DFT results

According to EAM (force field), CuPtAl12 (R-3, #148) has a stiffness matrix element C44 of 35.10 GPa, a Poisson's ratio (Voigt–Reuss–Hill average) of 0.285, a speed of sound (longitudinal, polycrystalline) of 5.378 km s⁻¹, a transverse sound velocity vt of the polycrystalline aggregate of 2.948 km s⁻¹ and a Debye temperature from elastic constants of 389.4 K.
At the MACE-MPA-0 (machine-learned potential) level, RhCo2Pt2Al5 (P4/mmm, #123) shows a stiffness matrix element C44 of 90.52 GPa, a Poisson's ratio (Voigt–Reuss–Hill average) of 0.338, a speed of sound (longitudinal, polycrystalline) of 5.632 km s⁻¹, a transverse sound velocity vt of the polycrystalline aggregate of 2.789 km s⁻¹ and a Debye temperature from elastic constants of 394.7 K.
At the MACE-MPA-0 (machine-learned potential) level, Zr2VMnGe2 (P-4m2, #115) shows a stiffness matrix element C44 of 66.54 GPa and a Poisson's ratio (Voigt–Reuss–Hill average) of 0.285.
According to PET-OMat-S (machine-learned potential), CdHgSSe (R3m, #160) has a stiffness matrix element C44 of 13.67 GPa, a Poisson's ratio (Voigt–Reuss–Hill average) of 0.348, a speed of sound (longitudinal, polycrystalline) of 3.296 km s⁻¹, a transverse sound velocity vt of the polycrystalline aggregate of 1.591 km s⁻¹ and a Debye temperature from elastic constants of 174.5 K.
At the PBEsol level, HfSi5N8 (F-43m, #216) shows a stiffness matrix element C44 of 189.7 GPa, a Poisson's ratio (Voigt–Reuss–Hill average) of 0.277, a speed of sound (longitudinal, polycrystalline) of 9.146 km s⁻¹, a transverse sound velocity vt of the polycrystalline aggregate of 5.083 km s⁻¹ and a Debye temperature from elastic constants of 806.0 K.
According to SevenNet-0 (machine-learned potential), lutetium oxide fluoride (R-3m, #166) has a stiffness matrix element C44 of 84.60 GPa, a Poisson's ratio (Voigt–Reuss–Hill average) of 0.292, a speed of sound (longitudinal, polycrystalline) of 4.987 km s⁻¹, a transverse sound velocity vt of the polycrystalline aggregate of 2.701 km s⁻¹ and a Debye temperature from elastic constants of 387.4 K.
At the MACE-MPA-0 (machine-learned potential) level, TiWMn4 (P-3m1, #164) shows a stiffness matrix element C44 of 60.11 GPa, a Poisson's ratio (Voigt–Reuss–Hill average) of 0.350, a speed of sound (longitudinal, polycrystalline) of 5.367 km s⁻¹, a transverse sound velocity vt of the polycrystalline aggregate of 2.577 km s⁻¹ and a Debye temperature from elastic constants of 371.4 K.
According to SevenNet-l3i5 (machine-learned potential), Ni4Ag (I4/m, #87) has a stiffness matrix element C44 of 86.87 GPa, a Poisson's ratio (Voigt–Reuss–Hill average) of 0.355, a speed of sound (longitudinal, polycrystalline) of 5.306 km s⁻¹, a transverse sound velocity vt of the polycrystalline aggregate of 2.513 km s⁻¹ and a Debye temperature from elastic constants of 365.5 K.
At the SevenNet-l3i5 (machine-learned potential) level, Sr3Cu2Zn2As4 (P-3m1, #164) shows a stiffness matrix element C44 of 23.00 GPa, a Poisson's ratio (Voigt–Reuss–Hill average) of 0.272, a speed of sound (longitudinal, polycrystalline) of 4.067 km s⁻¹, a transverse sound velocity vt of the polycrystalline aggregate of 2.276 km s⁻¹ and a Debye temperature from elastic constants of 265.7 K.
According to MACE-MPA-0 (machine-learned potential), RuNi8 (I4/mmm) has a stiffness matrix element C44 of 133.8 GPa, a Poisson's ratio (Voigt–Reuss–Hill average) of 0.303, a speed of sound (longitudinal, polycrystalline) of 6.099 km s⁻¹, a transverse sound velocity vt of the polycrystalline aggregate of 3.245 km s⁻¹ and a Debye temperature from elastic constants of 480.7 K.
At the SevenNet-0 (machine-learned potential) level, RuNi3Co3Al (R3m, #160) shows a stiffness matrix element C44 of 36.23 GPa, a Poisson's ratio (Voigt–Reuss–Hill average) of 0.401, a speed of sound (longitudinal, polycrystalline) of 5.034 km s⁻¹, a transverse sound velocity vt of the polycrystalline aggregate of 2.043 km s⁻¹ and a Debye temperature from elastic constants of 306.3 K.
According to PET-OMat-S (machine-learned potential), In3Al2P5 (R3m, #160) has a stiffness matrix element C44 of 32.04 GPa, a Poisson's ratio (Voigt–Reuss–Hill average) of 0.274, an estimated Vickers hardness (empirical correlation) of 5.397 GPa, a speed of sound (longitudinal, polycrystalline) of 5.484 km s⁻¹, a transverse sound velocity vt of the polycrystalline aggregate of 3.060 km s⁻¹ and a Debye temperature from elastic constants of 351.3 K.
At the SevenNet-0 (machine-learned potential) level, Ni5SnSb (P4/mmm) shows a stiffness matrix element C44 of 52.02 GPa, a Poisson's ratio (Voigt–Reuss–Hill average) of 0.390, a speed of sound (longitudinal, polycrystalline) of 4.928 km s⁻¹, a transverse sound velocity vt of the polycrystalline aggregate of 2.093 km s⁻¹ and a Debye temperature from elastic constants of 290.2 K.
According to PET-OMat-S (machine-learned potential), TaCoAl5 (P4/mmm) has a stiffness matrix element C44 of 70.50 GPa, a Poisson's ratio (Voigt–Reuss–Hill average) of 0.254, a speed of sound (longitudinal, polycrystalline) of 6.041 km s⁻¹, a transverse sound velocity vt of the polycrystalline aggregate of 3.467 km s⁻¹ and a Debye temperature from elastic constants of 460.2 K.
According to PBEsol, CdHg3Se4 (R3m, #160) has a stiffness matrix element C44 of 12.55 GPa, a Poisson's ratio (Voigt–Reuss–Hill average) of 0.372, a speed of sound (longitudinal, polycrystalline) of 3.093 km s⁻¹, a transverse sound velocity vt of the polycrystalline aggregate of 1.397 km s⁻¹ and a Debye temperature from elastic constants of 153.0 K.
At the PET-OMAD-S+D3(BJ) (machine-learned potential) level, In4GeP2Te (I-42m, #121) shows a stiffness matrix element C44 of 27.71 GPa, a Poisson's ratio (Voigt–Reuss–Hill average) of 0.324, a speed of sound (longitudinal, polycrystalline) of 3.940 km s⁻¹, a transverse sound velocity vt of the polycrystalline aggregate of 2.012 km s⁻¹ and a Debye temperature from elastic constants of 221.9 K.